La on Zr's site next to a vacancy of O in monoclinic ZrO2 (space group P21/c) (charge -2, spin 1/2, on the O site with 3 Zr at a mean 2.09 Å, about C1 symmetry, nucleus: Zr with 7 O at 2.06 to 2.26 Å, 3.55 Å from the atom with the most spin) was studied in HSE (remark: hardly checked against measurements for such a metal; much of the isotropic part may be the PAW potential's error; the isotropic part is numerically unsure by about 3 MHz; the orbital term is left out, and may be large; the isotropic part lacks core polarization), where its principal ⁹¹Zr hyperfine value (smallest in size) equals -5.98 MHz, its principal ⁹¹Zr hyperfine value (middle in size) equals -6.96 MHz and its principal ⁹¹Zr hyperfine value (largest in size) equals -8.62 MHz. Within HSE, the yttrium–tantalum complex (Y_Zr–Ta_Hf) in ordered Hf0.5Zr0.5O2 (space group Pc) (polar orthorhombic phase, Hf and Zr in alternate (001) planes, charge +1, spin 1/2, about C1 symmetry, nucleus: Zr with 7 O at 1.98 to 2.32 Å, 3.1 Å from the atom with the most spin) (remark: a lower, rearranged state exists; the isotropic part is numerically unsure by about 3 MHz; the isotropic part lacks core polarization) is found to have a principal ⁹¹Zr hyperfine value (smallest in size) of 2.56 MHz, a principal ⁹¹Zr hyperfine value (middle in size) of 3.32 MHz and a principal ⁹¹Zr hyperfine value (largest in size) of 3.50 MHz.